{"formula": "pyrite-type platinum dibismuthide", "xc": "r2SCAN+rVV10", "unscreened Drude plasma energy [eV]": 3.34, "first (lowest) plasmon energy [eV]": 14.52, "plasmonic quality factor −ε1/ε2 at 633 nm": 0.04, "solar-weighted absorptance of an optically thick sample [%]": 36, "VLT (10 nm film) [%]": 13, "⟨ε2^inter⟩ (800–2500 nm)": 45}
{"formula": "C8H7NdO9", "sg": "P-1, triclinic", "xc": "r2SCAN+rVV10", "remark": "4f levels left out", "calculated direct-gap volume deformation potential aV [eV]": 1.12, "bulk modulus under hydrostatic loading [GPa]": 38.7}
{"formula": "Sr5Al6", "sg": "P-6m2", "xc": "r2SCAN", "average partial charge on strontium by Bader partitioning [e]": 1.22, "average partial charge on aluminum by Bader partitioning [e]": -1.02}
{"formula": "CuPt3", "sg": "R-3m, rhombohedral", "xc": "r2SCAN", "⟨ε2^inter⟩ (800–2500 nm)": 48}
{"formula": "CaGa2Se4O12", "sg": "P-1, triclinic", "xc": "r2SCAN", "principal component of the electric field gradient at the calcium site [×10²¹ V/m²]": 0.85, "(Vxx − Vyy)/Vzz at the Ca site": 0.61, "Ca quadrupolar coupling magnitude [MHz]": 0.840, "frequency of the uppermost Ca NQR line [MHz]": 0.173}
{"formula": "CeBr2Cl2", "sg": "P2/c", "xc": "r2SCAN+rVV10", "energy spacing of the two uppermost valence bands [eV]": 0.00}
{"formula": "AgMoS2O8", "sg": "C2/m, monoclinic", "xc": "r2SCAN+U", "G [GPa]": 21.2, "Young's modulus E [GPa]": 54.7, "Poisson ratio (ν)": 0.29, "theoretical density [g/cm^3]": 4.09, "bulk modulus under hydrostatic loading [GPa]": 31.2, "universal anisotropy index A^U": 2.2}
{"formula": "FeMn2I6", "sg": "C2/m, monoclinic", "xc": "r2SCAN+U+rVV10 shifted to the HSE06 gap", "photon energy at which the direct absorption coefficient reaches 1 μm⁻¹ [eV]": 3.05, "calculated offset of the absorption onset above the band gap [eV]": 0.04, "photon energy at which the direct absorption coefficient reaches 10 μm⁻¹ [eV]": 4.20, "589 nm absorption coefficient due to k-conserving transitions [per μm]": 0.00, "ideal PCE at 0.5 μm absorber thickness (direct transitions only) [%]": 3.9}
{"formula": "SnZnMg6", "sg": "Amm2, orthorhombic", "xc": "r2SCAN", "interband contribution to ε2 at 3 eV": 5.6, "interband contribution to ε2 at 5 eV": 1.0}
{"formula": "CuNi4Ge", "sg": "C2/m, monoclinic", "xc": "r2SCAN", "hyperbolic bandwidth [eV]": 0.00, "⟨ε2^inter⟩ (800–2500 nm)": 42}
{"formula": "NaBa2CeSe4", "sg": "P2/m", "xc": "r2SCAN+rVV10", "me* along [101] [m_0]": 0.40, "b-axis electron effective mass [m_0]": 0.45, "me* along [10−1] [m_0]": 3.1}
{"formula": "Ti5Sr4RaO15", "sg": "P4/mmm, tetragonal", "xc": "r2SCAN", "energy spacing of the two uppermost valence bands [eV]": 0.00}
{"formula": "MgPd4Ag4", "sg": "I4/mmm", "xc": "r2SCAN", "remark": "metallic, and in good metals electrons carry most of the heat", "ratio of bulk modulus to shear modulus": 2.90, "longitudinal acoustic velocity [km/s]": 4.31, "transverse sound velocity [km/s]": 2.09, "mean sound velocity vm [km/s]": 2.35, "Debye temp. [K]": 278, "minimum lattice thermal conductivity κ_min [W/m-K]": 0.74}
{"formula": "SnRhTh", "sg": "P-62m, hexagonal", "xc": "r2SCAN", "450 nm reflectance [%]": 50, "550 nm reflectance [%]": 48, "633 nm reflectance [%]": 54, "650 nm reflectance [%]": 54}
{"formula": "chromium(III) telluride", "sg": "P-31c, trigonal", "xc": "r2SCAN", "unscreened Drude plasma energy [eV]": 1.73, "lowest unscreened intraband plasma energy over electric-field directions [eV]": 1.56, "first (lowest) plasmon energy [eV]": 17.88, "solar-weighted absorptance of an optically thick sample [%]": 60, "VLT (10 nm film) [%]": 39, "hyperbolic bandwidth [eV]": 0.00}
{"formula": "Ru2LaB6", "sg": "Immm, orthorhombic", "xc": "r2SCAN", "real part of the dielectric function at 633 nm": 0.92, "imaginary part of the relative permittivity at 633 nm": 22}
{"formula": "Ta4NbIr5", "sg": "P4/mmm", "xc": "r2SCAN", "tantalum 5d density of states at the Fermi energy per eV per tantalum atom": 0.86, "niobium 4d density of states at the Fermi energy per eV per niobium atom": 0.87, "iridium 5d density of states at the Fermi energy per eV per iridium atom": 0.37}
{"formula": "Ca2Sr3Si2N6", "sg": "C2/c, monoclinic", "xc": "r2SCAN", "me* [m_0]": 0.48}
{"formula": "ordered Hf0.5Zr0.5Pt3", "sg": "P6_3/mmc, hexagonal", "xc": "r2SCAN", "principal component of the electric field gradient at the hafnium site [×10²¹ V/m²]": -5.48, "(Vxx − Vyy)/Vzz at the Hf site": 0.00, "Hf quadrupolar coupling magnitude [MHz]": 446, "frequency of the uppermost Hf NQR line [MHz]": 95.6}
{"formula": "PtNa2Br4", "sg": "I4/mmm, tetragonal", "xc": "r2SCAN+rVV10", "electron DOS effective mass [m_0]": 1.5, "300 K effective density of conduction-band states NC [cm⁻³]": 4.6e+19, "energy separation between the two lowest conduction bands [eV]": 3.89, "effective mass of holes [m_0]": 2.9, "hole density-of-states effective mass [m_0]": 10, "effective DOS Nv (T = 300 K) [cm⁻³]": 8.1e+20}
{"formula": "CrLiCs2O4", "sg": "Cc, monoclinic", "xc": "r2SCAN+U", "effective DOS Nv (T = 300 K) [cm⁻³]": 9.3e+20, "energy separation to the next valence band of the same spin [eV]": 0.00, "splitting between the highest spin-up and highest spin-down valence states [eV]": 2.39}
{"formula": "gallium bismuthide", "sg": "Fmmm, orthorhombic", "xc": "r2SCAN+rVV10", "interband contribution to ε2 at 3 eV": 11, "interband contribution to ε2 at 5 eV": 2.9}
{"formula": "Sb4P6Se18", "sg": "P2_1/c, monoclinic", "xc": "HSE06", "calculated electronic band gap [eV]": 2.07}
{"formula": "HfPd4Al3", "sg": "R-3m", "xc": "r2SCAN", "λ at the reflectance dip [nm]": 690, "reflectance at the local minimum of the reflection spectrum [%]": 52}
{"formula": "Zr5SiSb2", "sg": "I4/mcm", "xc": "r2SCAN", "interband contribution to ε2 at 0.5 eV": 63, "interband contribution to ε2 at 0.75 eV": 49, "interband contribution to ε2 at 1 eV": 36, "interband contribution to ε2 at 1.25 eV": 28, "interband contribution to ε2 at 1.5 eV": 18, "interband contribution to ε2 at 2 eV": 16}
{"formula": "PtHfMg2", "sg": "F-43m, cubic", "xc": "r2SCAN", "ΔEf [eV atom⁻¹]": -0.57}
{"formula": "C12H11FeNO5S", "sg": "P-1, triclinic", "xc": "r2SCAN+rVV10", "volume [Å^3/atom]": 10.1}
{"formula": "In2MnCsCl5", "sg": "I4/mcm, tetragonal", "xc": "r2SCAN+U+rVV10 shifted to the HSE06 gap", "ordinary index no at 589 nm (E ⊥ c)": 2.09, "refractive index nc at 589 nm": 2.04}
{"formula": "La2Ge2Bi", "sg": "P4/mbm, tetragonal", "xc": "r2SCAN+rVV10", "ΔEf [eV atom⁻¹]": -0.90}
{"formula": "Ga3ZnAu4Ba2", "sg": "P-4m2, tetragonal", "xc": "r2SCAN", "ρλ along the worst axis [×10⁻¹⁶ Ω m²]": 20.3}
{"formula": "Sc6Sb2AsSe3", "sg": "C2/m, monoclinic", "xc": "r2SCAN", "g(EF) [per eV per atom]": 0.42}
{"formula": "Ni4SrGeP2", "sg": "P4/mmm, tetragonal", "xc": "r2SCAN", "principal component of the electric field gradient at the strontium site [×10²¹ V/m²]": -2.96, "(Vxx − Vyy)/Vzz at the Sr site": 0.00, "Sr quadrupolar coupling magnitude [MHz]": 21.8, "frequency of the uppermost Sr NQR line [MHz]": 3.64, "principal component of the electric field gradient at the nickel site [×10²¹ V/m²]": 0.88, "(Vxx − Vyy)/Vzz at the Ni site": 0.62}